Calculated properties

PBEsol run on TiCrN2 in P4/mmm, (110) surface, 4.2 Å film finished: work function = 3.36 eV
AM05 run on Bi2Sb4Se3Te6, Sn substituting for Sb (Sn_Sb) (site 1 of 2) in a sheet, 12.5% Sn finished: work function = 4.85 eV
revPBE run on IrCoSi2(001) surface in P2_1, 4.6 Å film (remark: doubtful: the k-mesh, or the interpolation on it, may be too coarse) finished: work function = 4.51 eV
PBEsol run on YTiGe in P4/nmm, (100) surface, 6.0 Å film finished: work function = 3.65 eV